Calculated properties

ScAlN2 [Pmc21], Al 2p3/2 core level
functional: HSE
binding energy below the valence band edge: 70.95 eV

Cs4Sb2O5 [Cm, No. 8]
functional: r²SCAN
powder d_eff: 1.05 pm/V
d_max for E(2ω) ∥ E(ω): 1.69 pm/V
nonlinear optical Miller delta δM: 0.096 pm/V